Computed values

| crystal | space group | system | expt. | functional | remark | result |
|---|---|---|---|---|---|---|
| Mn2In3 | P4/m, tetragonal | at the lattice parameters of Ti2In3 | - | DFT (PBEsol) | - | density of states N(E) averaged over approximately EF ± 0.2 eV 0.696 states/eV per atom; spin polarization near the Fermi level -24.54 %; highest spin magnetic moment among all atomic sites 3.521 Bohr magnetons |
| LuAu3As2 | C2/m, monoclinic | 10 GPa | - | DFT (PBEsol) | - | density of states N(E) averaged over approximately EF ± 0.4 eV 0.230 states/eV per atom |
| L12 VRh3 | - | -0.8% biaxial strain parallel to (001) | - | r2SCAN meta-GGA | doubtful: the average over energy may be far from the value at the Fermi level itself, and can even change the other way | density of states N(E) averaged over approximately EF ± 0.2 eV 0.552 states/eV per atom |
| ordered GaTe0.5Se0.5 | - | sheet | - | HLE17 | doubtful | ionization energy 7.08 eV |
| CGa4Cl6O | R3m, rhombohedral | 1 GPa | - | HSE06+D3 | - | volume per atom 24.8 Å³/atom |
| Zr2Si (dizirconium silicide) | I4/mcm, tetragonal | [001] axis strained uniaxially by +0.75% | unstrained Zr2Si (C16 tetragonal, I4/mcm): density 5.96 g/cm³; unstrained Zr2Si (CuAl2 type (C16), I4/mcm): a = 6.612, c = 5.294 Å (X-ray diffraction) | r2SCAN meta-GGA | - | unit-cell parameter a 6.621 Å; lattice constant c 5.331 Å; calculated density 5.984 g/cm^3; average distance from each atom to its closest neighbor 2.775 Å; shortest Si–neighbor distance in the first coordination shell 2.666 Å; maximum distance from Si to its first-shell neighbors 2.829 Å |
| Cs2LiCrH6 | P-3m1, trigonal | - | - | PBEsol+DMFT | - | largest long-lived d-shell local moment in the paramagnetic state 3.286 Bohr magnetons; max. instantaneous d moment 3.464 Bohr magnetons |
| HfZrTi2Se8 | - | sheet, +1% in-plane uniaxial strain perpendicular to the shortest lattice vector | - | PET-OMAD-S (machine-learned potential) | - | energy difference ΔE with respect to the unstrained lattice 0.739 meV/atom; σ2D (uniaxial, tensile positive) 0.601 N/m |
| Cu2CdSiS2Se2 | C2, monoclinic | +0.75% [100]/[010] shear strain | - | r²SCAN+D4+SOC | - | direction-averaged hole mass mh (harmonic mean) 0.425 m₀; energy difference ΔE with respect to the unstrained lattice 0.143 meV/atom; τ 0.300 GPa |
| Pb4SbAsBr2 | I-4m2 | +1.5% biaxial strain in the (001) plane | - | r2SCAN meta-GGA | - | unit-cell parameter a 6.429 Å; lattice constant c 13.02 Å; calculated density 7.312 g/cm^3; average distance from each atom to its closest neighbor 3.000 Å; shortest As–neighbor distance in the first coordination shell 2.825 Å; maximum distance from As to its first-shell neighbors 3.223 Å |
| Co3Pd2Pt3 | P3m1, trigonal | - | - | DFT-LDA | - | density of states N(E) averaged over approximately EF ± 0.2 eV 1.050 states/eV per atom; spin polarization near the Fermi level -56.08 %; highest spin magnetic moment among all atomic sites 1.940 Bohr magnetons; magnetocrystalline anisotropy K per atom (K > 0 for an easy axis) 0.611 meV/atom; MAE density (easy axis if positive) 7.446 MJ/m³; orbital magnetic moment of the most magnetic element 0.081 Bohr magnetons |
| TaRuCo | P63/mmc, hexagonal | - | - | r2SCAN meta-GGA | - | volume per atom 13.6 Å³/atom |
| C18H4F4N4S4 | P-1, triclinic | - | - | HISS | - | calculated Eg 2.25 eV |
| Ca3W2N6 | I4/mmm, tetragonal | -1% biaxial strain parallel to (001) | - | PET-OMat-S (machine-learned potential) | - | energy difference ΔE with respect to the unstrained lattice 3.007 meV/atom; average in-plane stress (tensile positive) -3.385 GPa |
| Mg4S2SeTe | P3m1 | -2% biaxial strain in the (0001) plane | - | GW (G0W0@PBE) | - | calculated Eg 2.60 eV |
| MgHg2S3 | Cm, monoclinic | Imm2 ordering | - | DFT (PBEsol) | - | 50th-percentile optical transition energy 4.228 eV; relative energy vs. Cc ordering -0.270 meV/atom |